First-principles data

Compound & Space group & Functional & Mean density of states in a window of roughly ±0.4 eV centred on E$_{F}$ [states/eV per atom] \\
\hline
phi-In$_{2}$Ag & I4/mcm & HISS & 0.315 \\
monoclinic Cu$_{6}$ZnMg$_{2}$Ba$_{3}$ & C2/m & HSEsol & 0.434 \\